DFT results

Crystal	Symmetry	Case	Theory	Remark	Result
orthorhombic TiSi2	Cmcm	interstitial fluorine (F_i) diffusion	r2SCAN	not checked against measurements	E_m (3D diffusion, without ZPE) 0.75 eV; migration energy for three-dimensional diffusion including zero-point energy 0.72 eV
cubic Mo	Im-3m	interstitial helium (He_i) diffusion	r2SCAN+rVV10 on rescaled r2SCAN geometries	not checked against measurements	E_m (3D diffusion, without ZPE) 0.08 eV; 3D diffusion barrier with r2SCAN zero-point correction 0.07 eV